Computed values

compound, symmetry, system, functional, remark, result
a-In–Ga–Zn–O with cation ratio In:Ga:Zn = 3:1:2, -, "Zn atom (neighbours O at 1.93, 2.00 and 2.04 Å; H at 1.67 Å; nearest metal Zn at 2.66 Å; 1.67 Å from the defect) at an O vacancy holding one H (charge +1; as H on metal; the missing O was bonded to 2 In and 2 Zn; nearest metals Zn at 1.9 Å, In at 2.1 Å, In at 2.9 Å, Zn at 3.1 Å and Ga at 3.1 Å)", r²SCAN, such values missed their lab check; a learned potential made the glass, zinc-67 quadrupolar coupling C_Q 18.4 MHz; electric-field-gradient (EFG) asymmetry η 0.72
gaseous Mg(OH), -, name: hydroxomagnesium, binary-encounter-Bethe (BEB) theory on Hartree-Fock orbitals with an ωB97M-V threshold, not checked against measurements, total electron impact ionisation cross-section at 8 eV 0.183 Å²; total electron impact ionisation cross-section at 10 eV 0.765 Å²; total electron impact ionisation cross-section at 12 eV 1.25 Å²; total electron impact ionisation cross-section at 15 eV 2.11 Å²; total electron impact ionisation cross-section at 20 eV 3.18 Å²; total electron impact ionisation cross-section at 30 eV 4.35 Å²
a-InGaZnO4 (cooling rate 3 K/ps), -, "O atom (bonded to 2 In and 2 Ga; 3.39 Å from the defect) at an O vacancy (charge 0; the missing O was bonded to 1 In, 1 Ga and 2 Zn; nearest metals Ga at 1.5 Å, Zn at 1.5 Å, In at 2.2 Å, Zn at 2.5 Å and Zn at 3.6 Å)", LAK on r²SCAN geometries, such values missed their lab check; a learned potential made the glass, C_Q(¹⁷O) -1.74 MHz
"bare TiN(100) vs. a-SiO2, σ(OH) = 4.1 nm⁻²", -, "initial uptake of Mo(C6H6)2 after the inhibitor (dimethylamino)trimethylsilane (100 Pa; a full layer wherever it stays), p_precursor = 10 Pa", transition-state theory on optB88-vdW//r²SCAN+rVV10 (no better than guessing on published processes), "r2SCAN+rVV10 missed its lab check on sticking probabilities; first steps on ideal surfaces, not a film's selectivity; one patch of a glass that a learned potential made; the limits are for a further step that takes 1 s or no time; the slab has a lower form; this approach missed its lab check on selectivity; uptake on SiO2 is rough", lower-bound estimate of the decadic logarithm of the uptake-rate ratio of TiN(100) to SiO2 at 250 °C 22.6; upper limit of log10 of the uptake rate on TiN(100) over that on SiO2 at 250 °C 24.9
"Cr–Co pair (neutral atoms, isolated)", -, "lowest-energy state found, classical scattering from the repulsive branch, as a function of c.m. collision energy", scalar-relativistic r²SCAN, not checked against measurements, momentum-transfer cross section at 100 eV 2.90 Å²; momentum-transfer cross section at 300 eV 1.83 Å²; momentum-transfer cross section at 1000 eV 1.01 Å²; momentum-transfer cross section at 3000 eV 0.531 Å²
clean TiN(100), -, "reaction Ru(C6H6)(chd) → Ru(chd)* + C6H6* (and then C6H6 leaves to the gas; Ru(C6H6)(chd) = (benzene)(1,3-cyclohexadiene)ruthenium), lateral cell area: 1.16 nm²", r²SCAN+rVV10, this method missed its lab check on barriers; a higher saddle may lie on the way; the adsorbed molecule has a nearly broken bond, energy barrier with respect to the adsorbed state 0.23 eV
a-In–Ga–Zn–O with cation ratio In:Ga:Zn = 4:2:3, -, "O atom (bonded to 2 In and 2 Zn; 3.29 Å from the defect) at interstitial H (charge +1; as a hydroxyl; nearest metals Zn at 2.4 Å, In at 2.4 Å, In at 2.7 Å, In at 2.8 Å and In at 3.0 Å)", r²SCAN, such values missed their lab check; a learned potential made the glass, C_Q(¹⁷O) -1.82 MHz; electric-field-gradient (EFG) asymmetry η 0.45
YAl3N4, No. 8, "oxygen at an interstitial site (O(i)), alloy with ordered site occupancies", HSE, -, "d_min(O–N), q = 0 1.51 angstrom; d_min(O–Al), q = -2 1.74 angstrom"